Simulation summary

Formula  System  Method  Remark  Result
bare RuAl (110) substrate  W atom (bonded to 5 Cl, and to Al of the surface) of intact adsorbed WCl5, θ = 1.00 nm⁻²  r2SCAN on r2SCAN+rVV10 geometries  at best metastable, as a reacted form is lower; may include a change of magnetic state  atoms-in-molecules (AIM) charge on W with the core vacancy present and its charge counted 0.95 e; m_spin at the W site (core hole present) -1.21 μ_B; increase in the adsorbate's Bader electron population with the core hole (an overestimate of the charge transfer) 1.14
Rh-for-Mo substitution in a freestanding 2H-phase MoSe2 monolayer  -  r2SCAN+rVV10+SOC  such values missed their lab check  (+2/+1) thermodynamic transition level above the valence band edge -0.45 eV; (+2/+1) thermodynamic transition level below the conduction band edge 1.91 eV; Fermi-level position of the +2/+1 charge-state transition, with the vacuum level as zero -5.93 eV; (+1/0) thermodynamic transition level above the valence band edge 0.39 eV; (+1/0) thermodynamic transition level below the conduction band edge 1.08 eV; Fermi-level position of the +1/0 charge-state transition, with the vacuum level as zero -5.09 eV